We ran DFT (r2SCAN) on TiPd₅Se (P4/mmm) and found that its shear modulus is 46 GPa and its Young's modulus is 125 GPa. We ran HSE06+D3 on Bi₄Te₅ (R3m) and found that its computed least direct gap is 0.56 eV and its density is 8.32 g/cm³. When YPtGe (Pmmn) is calculated with DFT (r2SCAN), the bulk modulus is 129 GPa. When Mo₂TcO₈ (C2/m) is calculated with r2SCAN+U, the density is 4.37 g/cm³. We ran r2SCAN+rVV10 on Mg₃O₂(SeO₃) (P2₁/c) and found that its density is 4.02 g/cm³, its energy above competing phases is 132 meV/atom and its cohesive energy is 4.72 eV/atom. We ran r2SCAN+rVV10 on BiTeF (R3m) and found that its net magnetic moment is 0.00 μB per atom. When SrCoAs₂O₇ (P2₁/c) is calculated with r2SCAN+U, the bulk modulus is 61 GPa. When Li5GaS4 (P21/m) is calculated with r2SCANh (remark: the crystal is unstable), the energy of hydrolysis to H2S is -0.07 eV per H₂O.